Simulation summary

| Compound | Symmetry | System | Method | Remark | Result |
|---|---|---|---|---|---|
| α-Ga2O3 | R-3c | interstitial Ag | HSE06 | a lower state may be missing; less sure for a partly filled d or f shell; the host's gap may be too narrow; this method missed its lab check | (+3/+2) CTL above the VBM 1.38 eV; (+3/+2) CTL below the CBM 3.25 eV; (+2/+1) CTL above the VBM 1.84 eV; (+2/+1) CTL below the CBM 2.79 eV |
| In3AlAs4 | P-43m | Nb on In's site, an ordered alloy | HSE06 | spin-orbit coupling matters here, and is left out; less sure for a partly filled d or f shell | (+1/0) CTL above the VBM 0.54 eV; (+1/0) CTL below the CBM 0.50 eV |
| YAl₃N₄ | No. 8 | Rh at the Al position, ordered-alloy cell, site 2a, N coordination number 4, mean interatomic distance to these N atoms 1.95 Å | G0W0@r2SCAN + r2SCAN relaxation energies | less sure for a partly filled d or f shell; the host's gap may be too narrow; not converged with the cell's size; not checked against measurements | (+2/+1) CTL above the VBM 0.70 eV |
| α-Al2O3 | R-3c | C on O's site next to interstitial H, net spin 1 μB at charge +2 and 0 μB at charge +1, in a metastable form at charge +2 | HISS | one charge is never the lowest (negative U); this method missed its lab check | (+2/+1) CTL above the VBM 2.53 eV; (+2/+1) CTL below the CBM 6.91 eV |
| Si | - | substitutional N dopant paired with a substitutional Ge dopant, M_tot = 1 μ_B at q = 0, M_tot = 0 μ_B at q = -1 | DD-r2SCAN | - | (0/-1) CTL above the VBM 0.87 eV; (0/-1) CTL below the CBM 0.28 eV |
| baddeleyite (ZrO₂) | - | Sc at the Zr position | DD-RSH-CAM | less sure for a partly filled d or f shell; this method missed its lab check | (+1/-1) CTL above the VBM 1.71 eV; (+1/-1) CTL below the CBM 4.62 eV |
| tetragonal rutile SnO₂ | - | Au at the Sn position, M_tot = 1 μ_B at q = 0, M_tot = 2 μ_B at q = -1 | HSE06 | the spin is unsure | (0/-1) CTL above the VBM 2.53 eV; (0/-1) CTL below the CBM 0.33 eV |
| GaN | - | F in an interstitial position paired with Fe at the Ga position, M_tot = 3 μ_B at q = +1, M_tot = 4 μ_B at q = 0, metastable state at q = +1 | HISS | the same atoms are lower as another defect; the pair isn't bound at some charges; this method missed its lab check | (+1/0) CTL above the VBM 0.22 eV; (+1/0) CTL below the CBM 3.84 eV |
| ordered Hf₀.₅Zr₀.₅O₂ | No. 2 | Br at the O position, ordered alloy, Wyckoff position 2i with 1 Hf, 2 Zr and 1 O neighbors at an average distance of 2.20 Å | DD-RSH-CAM | a lower state may be missing; this method missed its lab check | (+3/+1) CTL above the VBM 1.68 eV; (+3/+1) CTL below the CBM 4.84 eV |
| monoclinic HfO₂ | No. 14 | K at the Hf position | HSE06 | the host's gap may be too narrow | (+1/0) CTL above the VBM 0.87 eV |
| β-Si3N4 | P63/m | C on N's site next to a vacancy of N, on the N site with 3 Si neighbours at a mean 1.74 Å and the N site with 3 Si neighbours at a mean 1.74 Å, net spin 1 μB at charge -1 and 0 μB at charge -2, in a metastable form at charge -1 | HISS | the pair isn't bound at some charges; this method missed its lab check | (-1/-2) CTL above the VBM 4.16 eV; (-1/-2) CTL below the CBM 2.46 eV |
| Ga on In's site beside a vacancy of Se in free-standing monolayer InSe | - | - | rev-vdW-DF2 | such values missed their lab check | (+2/+1) CTL above the VBM -0.28 eV; (+2/+1) CTL below the CBM 1.74 eV; position of the +2/+1 defect transition level relative to E_vac -6.44 eV; (+1/0) CTL above the VBM 0.11 eV; (+1/0) CTL below the CBM 1.35 eV; position of the +1/0 defect transition level relative to E_vac -6.04 eV |